Calculated properties

- YScTe [P4/nmm]: r2SCAN+rVV10 magnetic moment 0.00 μ_B/atom